Crystal  Space group  System  Functional  Result
BaAlNbO5  C2/c  W on the Nb site  r²SCAN with HSE06 band edges  zero-phonon line for hole capture in charge state 0 3.75 eV; lattice relaxation energy for hole capture by the 0 charge state 0.82 eV; average phonon energy for hole capture in charge state 0 93 meV; vertical emission energy for radiative hole capture by the 0 state 2.93 eV; PL band width W(300 K) for hole capture by the 0 state 0.67 eV
celsian-type BaAl2Ge2O8  -  Ge-on-Al antisite, site 8f at 0.08 0.13 0.53  r²SCAN with HSE06 band edges  zero-phonon line for hole capture in charge state -1 4.49 eV; lattice relaxation energy for hole capture by the -1 charge state 1.88 eV; average phonon energy for hole capture in charge state -1 46 meV; Huang–Rhys factor S (lower bound, hole capture, q = -1) 40.5; classical energy barrier for hole capture by multiphonon emission at charge -1 0.91 eV; vertical emission energy for radiative hole capture by the -1 state 2.61 eV